| crystal | symmetry | case | theory | calculated energy band gap [eV] |
|---|---|---|---|---|
| BaAgZn₂ | R-3m | - | SCAN | 0.00 |
| AlB2N3 | I-4m2 | at 12 GPa | PBE0-1/3 | 6.05 |
| Mg2SnGeO6 | R3 | - | r²SCAN | 4.02 |
| LaSc₂Ga₃ | P4/mmm | under biaxial strain of -0.8% in the (001) plane | r²SCAN+D3(BJ)-ATM | 0.00 |
| Ba3SrNb2O9 | P-3m1 | - | DD-RSH-CAM | 5.88 |
| Bi₃SbSe₂Te₄ | R3m | - | r²SCAN+D3(BJ) | 0.72 |
| Sr2HfZrO6 | Pm | - | r²SCAN | 4.19 |
| MgNaAgSnS₄ | I-4 | ε_[001] = +0.8%, uniaxial | DD-RSH-CAM | 3.34 |